First-principles data

Na$_{2}$Mo$_{2}$O$_{7}$ [Cmce, #64] | r2SCAN | phonon contribution to the Helmholtz free energy (T = 50 K): 67 meV atom⁻¹ | phonon contribution to the Helmholtz free energy (T = 100 K): 65 meV atom⁻¹ | phonon contribution to the Helmholtz free energy (T = 200 K): 54 meV atom⁻¹ | phonon contribution to the Helmholtz free energy (T = 298 K): 34 meV atom⁻¹ | phonon contribution to the Helmholtz free energy (T = 600 K): -60 meV atom⁻¹ | phonon contribution to the Helmholtz free energy (T = 1000 K): -241 meV atom⁻¹